First-principles data

| Crystal | Space group | Theory | Result |
|---|---|---|---|
| La2Ru3PtGe4 | P-4m2 | r2SCAN meta-GGA | E_f -0.8 eV atom⁻¹ |
| Ti3Cu2In2 | Cmmm | r2SCAN meta-GGA | modulus of rigidity 57.8 GPa; tensile modulus 148 GPa; Poisson's ratio ν 0.28; density 7.08 g cm⁻³; bulk modulus 112 GPa; universal anisotropy index A^U 0.32 |
| CsAuPaS3 | Cmcm | r2SCAN+rVV10 | Cs 5p electron count per atom (filled states) 6.0; occupied Cs 5p band centre relative to the VBM -9.44 eV; Au 5d electron count per atom (filled states) 9.5; occupied Au 5d band centre relative to the VBM -4.87 eV; Pa 6d electron count per atom (filled states) 2.5; Pa 5f electron count per atom (filled states) 1.9 |
| CsUOsO6 | Imma | r2SCAN meta-GGA | net spin moment 0.0 μB per atom |
| PuPd2Au4 | I4/mmm | r2SCAN meta-GGA | N(EF) with SOC 0.57 per eV per atom |
| CaCo2O4 | Pnma | r2SCAN+U | C11 367 GPa; C12 96.3 GPa; C13 135 GPa; C22 462 GPa; C23 137 GPa; C33 390 GPa |
| MgTiNiIr | F-43m | r2SCAN meta-GGA | average Bader volume of Mg 4.8 Å3; average Bader volume of Ti 9.4 Å3; average Bader volume of Ni 15.9 Å3; average Bader volume of Ir 26.1 Å3 |
| Ta5Ru | P4/mmm | r2SCAN meta-GGA | nearest-neighbour bond length d(Ta–Ru) 2.77 Å; NN Ta–Ta separation 2.84 Å |
| Y3Ni6Sn5 | Immm | r2SCAN meta-GGA | Y 4d electron count per atom (filled states) 2.2; occupied Y 4d band center relative to the Fermi level -2.62 eV; Ni 3d electron count per atom (filled states) 8.9; occupied Ni 3d band center relative to the Fermi level -1.81 eV; Sn 5s electron count per atom (filled states) 1.4; occupied Sn 5s band center relative to the Fermi level -8.02 eV |
| TiIrZn2 | Pmmn | r2SCAN meta-GGA | titanium 3d density of states at the Fermi energy per eV per titanium atom 0.89; iridium 5d density of states at the Fermi energy per eV per iridium atom 0.32; zinc 3d density of states at the Fermi energy per eV per zinc atom 0.011 |
| Bi3O3(PO4) | C2/m | r2SCAN shifted to the HSE06 gap + SOC | n∞ 2.23; electronic contribution to the dielectric constant 4.97; n(589 nm) 2.32; birefringence Δn at long wavelengths 0.087; Δn(589 nm) 0.093; νd 17 |
| AgPuO3 | Pnma | r2SCAN shifted to the HSE06 gap | theoretical absorption onset energy minus bandgap 0.12 eV; E_onset (direct absorption, α = 10/μm) 2.27 eV; linear absorption coefficient (direct transitions, 589 nm) 3.7 per μm; limiting efficiency of a 0.5-micrometre-thick solar cell based on the direct absorption spectrum 21.4 % |